Computed values

| compound | space group | system | theory | adsorption energy of F by HSE06 [eV] |
|---|---|---|---|---|
| orthorhombic Ca2ZrO4 | Pbam | (010)-oriented surface | the study of adsorption in HSE06 (starting from r²SCAN's structures) | 0.828 |
| orthorhombic BaCdO2 | Pnma | (001)-oriented surface | the study of adsorption in HSE06 (starting from r²SCAN's structures) | 0.514 |